Simulation summary

r²SCAN predicts that a Zn atom (bonded to 4 O; 3.17 Å from the defect) at an O vacancy (charge +2; the missing O was bonded to 2 In and 1 Zn; nearest metals In at 2.0 Å, In at 2.1 Å, Zn at 2.3 Å, Ga at 3.1 Å and Zn at 3.2 Å) in InGaZnO4 (amorphous, low density, 5.24 g/cm³) (remark: such values missed their lab check; a learned potential made the glass; includes a lasting rearrangement of the glass) has a ⁶⁷Zn NQCC (C_Q) of 27.5 MHz and an asymmetry parameter η of the electric field gradient tensor of 0.45.